Within HSE06 on r²SCAN geometries, an O atom (bonded to 1 Ga and 3 Zn; 3.74 Å from the defect) at interstitial H (charge -1; as H on metal; nearest metals Zn at 1.6 Å, Zn at 1.8 Å, Ga at 3.1 Å, Ga at 3.1 Å and Zn at 3.3 Å) in gallium zinc oxide (amorphous, 1 Ga per 1 Zn) (remark: such values missed their lab check; a learned potential made the glass; usually not the lowest form at this charge) is found to have a ¹⁷O quadrupolar coupling constant C_Q of -2.28 MHz.
Within PBEsol at r²SCAN's lattice, the v_B-Hᵢ associate in zincblende BAs (charge 0, C3v symmetry) is found to have a defect bond length d_H-As from a single-k-point calculation in the 64-site supercell of 1.540 Å.
Within DFT-r2SCAN, interstitial H near the interface of orthorhombic HfO2(100) on amorphous Al2O3 (3.6 Å into the amorphous Al2O3 from interface 1, bonded to 1 O at charge +1, bonded to 2 Al at charge -1, Fermi level at the VBM of orthorhombic HfO2, against H2 molecules) (remark: one site in one model; includes a wider rearrangement of the stack; not checked against measurements) is found to have a formation energy, charge state +1 of -2.21 eV.
A Zn atom (bonded to 4 O; 3.61 Å from the defect) at an O vacancy (charge 0; the missing O was bonded to 2 Ga and 1 Zn; nearest metals Zn at 1.5 Å, Ga at 1.9 Å, Ga at 2.4 Å, Ga at 2.9 Å and Zn at 3.2 Å) in gallium zinc oxide (amorphous, 1 Ga per 2 Zn) was studied in LAK on r²SCAN geometries (remark: such values missed their lab check; a learned potential made the glass; includes a lasting rearrangement of the glass), where its electric quadrupole interaction constant C_Q(⁶⁷Zn) equals 22.6 MHz.
A vanadium-on-ruthenium substitution in RuSi (ruthenium silicide) (space group Pm3̄m, no. 221) was studied in DFT-r2SCAN (remark: not checked against measurements; the lone guest isn't fully relaxed), where its heat of solution of vanadium (references: bulk V and bulk Ru) equals 1.02 eV.
A Ga atom (bonded to 4 O at 1.84 to 1.88 Å) in indium gallium oxide (amorphous, 1 In per 2 Ga) (defect-free, quenched sample 5) was studied in LAK on r²SCAN geometries (remark: such values missed their lab check; a learned potential made the glass; the sign means little, as η is near 1), where its C_Q(⁷¹Ga) equals 14.0 MHz.
Within r²SCAN+rVV10, a slab model of the tetragonal Hf₀.₅Zr₀.₅O₂ (112) surface (P42/nmc, free-standing, 8 cation layers) (indexed on a 3.6 × 3.6 × 5.2 Å cell, Hf and Zr in alternate planes, with 1 × (O replaced by 2 Cl) on each face per 37 Å² cell) (remark: not checked against measurements; it may have no barrier to the lower form; only metastable) is found to have a mean bond length of Cl bound to 1 cation (at the face with the lower vacuum level) of 2.41 Å, a mean Bader charge of Cl bound to 1 cation (at the face with the lower vacuum level) of -0.66 e, a mean M–(μ_3-O) bond distance on the face with the lower vacuum energy level of 2.08 Å and an avg. O Bader charge (bound to 3 cations, lower-E_vac face) of -1.29 e.
solid Os(C14H20Si2) (C14H20Si2 has SMILES C[Si](C)(c1ccc[cH-]1)[Si](C)(C)[c-]1cccc1) (molecular crystal, space group P21/c, 4 formula units per primitive cell) was studied in rev-vdW-DF2, where its ⟨Os–C⟩ equals 2.198 Å, its shortest intermolecular C···H distance equals 2.56 Å, its intermolecular d_min(H···H) equals 2.20 Å, its intermolecular d_min(C···C) equals 3.61 Å and its shortest intermolecular Os···C distance equals 4.04 Å.